Calculated properties

| Compound | Symmetry | System | Method | Remark | Young's modulus E in the linear elastic regime [GPa] |
|---|---|---|---|---|---|
| TaN (tantalum nitride) | Fm-3m | [100] tensile deformation with full transverse and shear relaxation | r2SCAN meta-GGA | in r2SCAN the structure is unstable, or nearly so, even before it's strained | 725 |
| InP (indium phosphide) | F-43m | compressive loading in the [100] direction, uniaxial stress state | r2SCAN meta-GGA | - | 60 |
| TiN (titanium nitride) | Fm-3m | [221] tensile deformation with full transverse and shear relaxation | r2SCAN meta-GGA | - | 469 |
| InAs | F-43m | in tension along [111], other stresses relaxed | r2SCAN meta-GGA | - | 94 |
| GaN | P63mc | wurtzite structure, in tension along [2-1-13], other stresses relaxed | r2SCAN meta-GGA | - | 281 |
| CoSi2 (cobalt disilicide) | Fm-3m | fluorite, under uniaxial compressive stress in the [110] direction | r2SCAN meta-GGA | - | 219 |
| Si (silicon) | Fd-3m | compressive loading in the [100] direction, uniaxial stress state | r2SCAN meta-GGA | - | 136 |